| Formula | Symmetry | System | Method | Remark | Result |
|---|---|---|---|---|---|
| RhPt₃Pd₂ | P4/mmm | - | r²SCAN | - | volume 14.9 Å^3/atom |
| AlIn | Fdd2 | - | PET-OMAD-S (machine-learned potential) | - | volume 21.3 Å^3/atom |
| Mo₃Ru₃Ga₂ | R3m | +3% equibiaxial strain in (0001) | r²SCAN | - | lattice parameter a 4.467 angstrom; lattice parameter c 20.73 angstrom; ρ 10.16 g/cm³; mean NN distance 2.558 angstrom; shortest Mo–neighbor distance in the first coordination shell 2.509 angstrom; maximum first-shell Mo–neighbour separation r_max 2.736 angstrom |
| CuBiSeTe | R3̄m | - | rev-vdW-DF2 | - | electron effective mass m* 0.10 m_e |
| CdZn2O3 | P3m1 | - | MACE-MPA-0 (machine-learned potential) | - | bulk modulus 110 GPa |
| FeRhPdMn | I-4m2 | - | GGA-PBEsol | - | net magnetic moment μ 0.04 Bohr magnetons per atom |
| Ag₂SiTe₃ | Imm2 | under uniaxial strain of -1.5% in the [100] direction | r²SCAN | - | maximum first-shell Te–neighbour separation r_max 2.795 angstrom |
| Zr₅TaRu₈Ga₂ | P2/m | +0.8% equibiaxial strain in (100) | HSE06 | - | calculated band gap E_g 0.00 eV |
| TiGeO4 | Cmmm | on the lattice of ZrGeO4 | GGA-PBEsol | without LO-TO splitting | highest-frequency Γ mode without LO–TO splitting 671 1/cm |
| HgSbP | R3m | - | OFR2 | doubtful: it relaxed to a cell whose proportions differ from the given one's by over 8% | formation energy per atom 0.12 eV atom⁻¹ |
| KNaUCl₆ | Cm | - | GGA-PBEsol | - | ρ 3.163 g/cm³; mean NN distance 2.667 angstrom; lattice parameter a 12.49 angstrom; cell length b 7.306 angstrom; lattice parameter c 7.080 angstrom; β (conventional cell) 123.6 degrees |
| HfIrAg | Cmcm | - | HSE06 | - | volume 17.7 Å^3/atom |
| MnIr₂Al | P4/mmm | - | GGA-PBEsol | - | density of states N(E) averaged over approximately E_F ± 0.2 eV 0.447 states/eV per atom; average Fermi velocity 2.885 10⁵ m/s; DOS spin polarization near E_F 93.91 %; largest atomic spin magnetic moment 3.345 μB |
| C₁₀H₂₂MgN₄O₁₆P₄ | P1̄ | - | rVV10 | - | maximum first-shell O–neighbour separation r_max 1.849 angstrom |
| Hf₃B₄ | Immm | at 5 GPa | r2SCAN+SOC | - | calculated band gap E_g 0.00 eV |
| W₂RuNi | P4/mmm | - | r2SCAN-L | - | formation energy per atom 0.03 eV atom⁻¹ |
| V₆Zn₂N | P4/mmm | - | GGA-PBEsol | - | volume 12.1 Å^3/atom |
| LaVS₄ | I4₁/a | - | PBEsol0 | - | calculated smallest valence-to-conduction band gap at the same k-point 2.292 eV |
| Na₂MnF₆ | P3̄1m | - | HSE06 | - | calculated band gap E_g 5.30 eV |
| BaSrHgGe | P4₂/mmc | - | SevenNet-l3i5 (machine-learned potential) | - | volume 32.9 Å^3/atom |
| TaNbV₂S₆ | R3 | - | r²SCAN | - | density of states N(E) averaged over approximately E_F ± 0.2 eV 0.500 states/eV per atom |
| Ga₃In₄As₄Sb₃ | R3m | -1% equibiaxial strain in (0001) | GGA-PBEsol | - | volume 28.0 Å^3/atom |
| Zr₃NO | R3̄ | strained +1.12% in shear between [11̄00] and [0001] | MS-B86bl | - | density of states N(E) averaged over approximately E_F ± 0.2 eV 0.474 states/eV per atom |
| PdCu₄Ag | F4̄3m | - | GGA-PBEsol | - | density of states N(E) averaged over approximately E_F ± 0.2 eV 0.410 states/eV per atom |